Computed values

Q: What does r²SCAN+rVV10 give for tetragonal (P42/nmc) ZrO2 with Sn on 3.12% of the cation sites (stress-free, one quasi-random Zr31SnO64 cell) (remark: this method missed its lab check)?
A: The energy relative to the polar Pca21 phase is 26.2 meV per formula unit.

Q: What does PBEsol give for antipolar ZrO2 (orthorhombic, Pbca, No. 61) with cation-site occupancies of 6.25% Al and 6.25% Sc and a compensating O-site vacancy fraction of 3.12% (stress-free, one quasi-random Zr28Al2Sc2O62 cell) (remark: not checked against measurements; a more distorted form of the stress-free polar phase is lower)?
A: The energy relative to the polar Pca21 phase is -6.8 meV per formula unit.

Q: What does PBEsol give for monoclinic P21/c HfO2 co-doped with Ca (6.25%) and Mo (6.25%) on the cation sublattice (stress-free, one quasi-random Hf28Ca2Mo2O64 cell) (remark: not checked against measurements)?
A: The energy relative to the polar Pca21 phase is -47.0 meV per formula unit.

Task: estimate the r²SCAN+rVV10 result for antipolar orthorhombic (Pbca) HfO2 doped with 6.25 cat.% Ti (stress-free, one quasi-random Hf30Ti2O64 cell) (remark: not checked against measurements).
Answer: energy relative to the polar Pca21 phase -17.3 meV per formula unit

Q: What does PBEsol give for tetragonal (P42/nmc) ZrO2 with Gd on 6.25% of the cation sites, Ge on 3.12% of the cation sites and compensating vacancies on 1.56% of the O sites (stress-free, one quasi-random Zr29Gd2GeO63 cell) (remark: the same calculation in r2SCAN+rVV10 missed its lab check)?
A: The energy relative to the polar Pca21 phase is -29.0 meV per formula unit.

Task: estimate the r²SCAN+rVV10 result for Y/Ta-codoped ZrO2 in the antipolar Pbca phase, 3.12 cation% Y and 3.12 cation% Ta (stress-free, one quasi-random Zr30YTaO64 cell) (remark: not checked against measurements).
Answer: energy relative to the polar Pca21 phase -14.4 meV per formula unit

Q: What does r²SCAN+rVV10 give for Pbcn-ZrO2 containing 6.25 at.% Sc (cation basis) and 3.12 at.% F (anion basis) (stress-free, one quasi-random Zr30Sc2O62F2 cell) (remark: not checked against measurements)?
A: The energy relative to the polar Pca21 phase is 113.4 meV per formula unit.

Task: estimate the r²SCAN+rVV10 result for monoclinic P21/c Hf0.5Zr0.5O2 with 12.5% cation-site Al doping and 3.12% of O sites vacant for charge compensation (stress-free, one quasi-random Hf14Zr14Al4O62 cell) (remark: not checked against measurements; the polar phase is strongly distorted; a more distorted form of the stress-free polar phase is lower).
Answer: energy relative to the polar Pca21 phase -49.4 meV per formula unit